DFT results

Zn3SSe2 [I-4m2], +2.4% biaxial strain in the (001) plane, other dimensions held by r2SCAN → calculated VBM–CBM gap 1.87 eV
SnInCu2Pd2 [I4mm, no. 107], +1.6% equibiaxial strain in (110) by HSE06 → average DOS within approximately ±0.2 eV of the Fermi level 0.290 states/eV per atom, E(ε) − E(0) 5.429 meV per atom, direction-averaged in-plane stress σ_ip (positive for tension) 2.946 GPa
VCsOBrCl3 [P1, no. 1], +2% equibiaxial strain in (100) by r2SCAN+D3(BJ) (remark: doubtful) → ε_∞ (isotropic average) 3.192, direction-averaged n(0) 1.787
Ni2DyO6 [P-31m, no. 162] by CHGNet 0.3.0 (machine-learned potential) → Voigt–Reuss–Hill shear modulus 41.54 GPa, Hill Young's modulus E_H 111.1 GPa, elastic constant C11 160.7 GPa, elastic constant C12 100.8 GPa, elastic constant C13 83.84 GPa, elastic constant C33 165.0 GPa
TiCrSi3C5 [P3m1, no. 156] by PBEsol → atomic volume 11.0 Å^3/atom
palladinite (palladium oxide), uniaxial strain ∥ [001]: +2% by r2SCAN → E(ε) − E(0) 3.224 meV per atom, tension-positive uniaxial stress 4.154 GPa
NiVSrAs2 [I-4m2, no. 119] by N12 → heat of formation -0.68 eV atom⁻¹
ZnZrO3 (zinc zirconate) [R-3, no. 148], keeping the ZnTiO3 lattice by PBEsol → ε_s 15.6